DFT results

## interstitial H near the a-Al2O3/a-Si3N4 interface, amorphous Si3N4 layer, 3.8 Å away from interface 2, bonded to 1 nitrogen when the charge is +1 and to 1 silicon when it is -1, Fermi level at the top of the valence band of amorphous Si3N4, with respect to H2 molecules
HSE06 hybrid DFT results
remark: one site in one model; not converged with the cell's size; its depth differs with its charge; not checked against measurements
formation energy (charge -1): 1.95 eV

## O_i in a-In-Ga-Zn-O (In:Ga:Zn = 1:4:1), site that relaxes to a peroxide ion in charge state 0, with one O bonded to Ga at 1.90 Å and Zn at 2.00 Å and the second O to two Ga at 2.00 and 2.18 Å, EF = E_CBM, μ referenced to ½O2
DD-PBE0 results
remark: a learned potential made the glass; not checked against measurements, and a related check on crystals missed; one site in one model; a lower form exists
formation energy (charge -2): -3.13 eV

## Me-amd adsorbed on Ru(10-15) precovered with 17.7 Si per nm², 1.69 nm² cell, Me-amd: N,N'-dimethylacetamidinate
RPBE//rev-vdW-DF2 results
remark: the same calculation in rev-vdW-DF2 missed its lab check on clean surfaces; the surface itself rearranges; the layer rearranges into a lower form than its reference; the layer is metastable
formation energy (against CH4(g), NH3(g) and H2(g)): 4.40 eV

## atomic H adsorbed on Si-terminated IrSi(011) (axes b < a < c) precovered with 5.1 F per nm², 1.57 nm² cell
rev-vdW-DF2 results
remark: this method missed its lab check on clean surfaces
formation energy (against H2(g)): -0.59 eV
change in adsorption energy from the clean surface (positive if weaker): -0.23 eV

## Ru(cyclo[CCHCHCHCHCH]) adsorbed on Ru/Si-terminated CsCl-type RuSi(110) precovered with 14.4 Si per nm², slab cell with a surface area of 0.97 nm²
r2SCAN+rVV10//rev-vdW-DF2 results
remark: the same calculation in rev-vdW-DF2 missed its lab check on clean surfaces; the surface itself rearranges
formation energy (against Ru(s), CH4(g) and H2(g)): 6.61 eV

## SiCl2N(CH3)2 on the Ni/Si-terminated NiSi(010) surface (b < a < c setting)
r2SCAN+rVV10//rev-vdW-DF2 results
remark: the same calculation in rev-vdW-DF2 missed its lab check
formation energy (against CH4(g), NH3(g), SiH4(g), HCl(g) and H2(g)): -1.91 eV

## O vacancy in the near-interface region of amorphous Al2O3 on a single MoS2 layer, Al2O3 (amorphous), 2.8 Å in from interface 2, site with aluminum coordination 3, μe at the valence band top of MoS2 (monolayer), energy referred to O2 molecules
r2SCAN+rVV10 results
remark: one site in one model; includes a wider rearrangement of the stack; not checked against measurements
formation energy (charge +1): 4.34 eV
formation energy (charge 0): 6.42 eV

## CHOH adsorbed on Al/Ru-terminated RuAl(110)
r2SCAN+rVV10//rev-vdW-DF2 results
remark: the same calculation in rev-vdW-DF2 missed its lab check; the slab's lower magnetic state isn't used
formation energy (against CH4(g), H2O(g) and H2(g)): 0.97 eV